Simulation summary

At the ωB97M-V/SMD//B3LYP-D4 with no outer waters level, the [Bi(C2H5NO2)(OH)(H2O)3]2+ cation in aqueous media (distorted pentagonal pyramidal, singlet, ligand bound by 2 carboxyl O, protonated at amine N; ligand, in any protonation state: glycinate) shows a lowest bismuth–carboxyl oxygen Wiberg bond order of 0.21, a highest Wiberg bond index for coordination of the ligand's carboxyl oxygen to bismuth of 0.26, a Bi–OH Wiberg bond index of 0.74, a smallest Wiberg bond order among the Bi–OH2 bonds of 0.23 and a largest Bi–water Wiberg bond order of 0.24.